Calculations on ZrNb2Al4 [I4/mmm] with DFT (r2SCAN) yield a shear modulus μ of 95 GPa and an elastic modulus of 231 GPa.

Calculations on CrNi2B4 [Immm] with DFT (r2SCAN) yield a shear modulus μ of 153 GPa and an elastic modulus of 383 GPa.

With DFT (r2SCAN), we obtain for Pd8Bi2Sb (palladium bismuth antimonide) [C2/m, monoclinic] a shear modulus μ of 24 GPa and an elastic modulus of 67 GPa.

With DFT (r2SCAN), we obtain for Ta18HgGe11 (tantalum mercury germanide) [C2, monoclinic] a shear modulus μ of 92 GPa and an elastic modulus of 240 GPa.

Calculations on ZrPt2In7 [I4/mmm] with DFT (r2SCAN) yield a shear modulus μ of 37 GPa and an elastic modulus of 100 GPa.

Calculations on Ca2AgSbO6 [P21/m] with DFT (r2SCAN) yield a shear modulus μ of 56 GPa and an elastic modulus of 145 GPa.

Calculations on Sr16Co7SnTe8O48 [P-1, triclinic] with r2SCAN+U yield a shear modulus μ of 60 GPa and an elastic modulus of 157 GPa.

With DFT (r2SCAN), we obtain for Mn2VAl intermetallic [Fm-3m, cubic] a shear modulus μ of 82 GPa and an elastic modulus of 195 GPa.

Calculations on NbW7 intermetallic [P4/mmm, tetragonal] with DFT (r2SCAN) yield a shear modulus μ of 145 GPa and an elastic modulus of 376 GPa.

Calculations on Ho2Ni2In intermetallic [P4/mbm, tetragonal] with DFT (r2SCAN) yield a shear modulus μ of 41 GPa and an elastic modulus of 107 GPa.

With DFT (r2SCAN), we obtain for NaAg2SbO4 [P4122] a shear modulus μ of 32.3 GPa and an elastic modulus of 85.4 GPa.

Calculations on MgBeTe2 (magnesium beryllium telluride) [I-42d, tetragonal] with r2SCAN+rVV10 yield a shear modulus μ of 23 GPa and an elastic modulus of 59 GPa.

With DFT (r2SCAN), we obtain for Ba8Au5 intermetallic [C2/m, monoclinic] a shear modulus μ of 7 GPa and an elastic modulus of 19 GPa.

Calculations on Zr2Se2S [C2/m, monoclinic] with r2SCAN+rVV10 yield a shear modulus μ of 46 GPa and an elastic modulus of 115 GPa.

Calculations on Eu3HgO (europium mercury oxide) [Pm-3m, cubic] with r2SCAN+rVV10 yield a shear modulus μ of 29 GPa and an elastic modulus of 75 GPa.

With DFT (r2SCAN), we obtain for L11 PtCu [R-3m, rhombohedral] a shear modulus μ of 82 GPa and an elastic modulus of 219 GPa.